Calculated properties

Calculations on the removal of one surface atom as RhBr(g) on clean Rh(111) surface after uptake of 8.0 Br atoms/nm² (A = 0.75 nm² per surface cell) with rev-vdW-DF2//r2SCAN+rVV10 (remark: not checked against measurements; an upper bound; r2SCAN+rVV10's magnetism here may be an artefact) yield a ΔE_removal at the most favorable site found, with any ligands drawn from the surface of 5.38 eV.
Calculations on a Ge–C defect pair (Ge_{Al}–C_{N}) in wurtzite AlN in P6₃mc, hexagonal (charge -1, spin 1/2, about Cs symmetry, nucleus: N with 3 Al at 1.86 to 1.87 Å and 1 Ge at 2.05 Å, 2.05 Å from the atom with the most spin) with DD-PBE0 on HSE06 geometries (remark: this charge is never the stable one) yield an isotropic hyperfine parameter A_iso of ¹⁴N of 64.3 MHz, a ¹⁴N anisotropic hyperfine constant b (A∥ = a + 2b) of 5.32 MHz, a ¹⁴N quadrupole coupling constant e²qQ/h of 1.17 MHz and a net unpaired spin inside the atomic Voronoi polyhedron of 0.126 electrons.
Calculations on substitutional Cu on an Ni site at the coincidence interface between Pnma NiSi(010) and Ta-terminated WC-type TaN(0001) (1 solute per 1.42 nm², 5:19 surface unit cell match, twist angle 7.4°, TaN strain 3.5% and -3%) with r²SCAN (remark: not checked against measurements; an idealized interface, with no sites tried inside the TaN; the host has moments that may be an artifact; the conductor would break within itself first) yield a free surface segregation energy, bulk NiSi substitutional site → NiSi fracture surface (negative when surface-bound) of -0.94 eV.
With ωB97M-V//ωB97X-D3(BJ), we obtain for the protolytic cleavage of a ligand from Al(CH₃)₂Cl by (CH₃)₂NNH₂ yielding Al(CH₃N(CH₃)NH)(CH₃)Cl and CH₄ in the gas phase a reaction enthalpy ΔHr (298 K) of -110.8 kJ mol⁻¹, a ΔG_rxn (100 °C, 1 bar) of -93.1 kJ mol⁻¹, a ΔG_rxn (200 °C, 1 bar) of -88.6 kJ mol⁻¹, a ΔG_rxn (300 °C, 1 bar) of -84.1 kJ mol⁻¹ and a ΔG_rxn (400 °C, 1 bar) of -79.7 kJ mol⁻¹.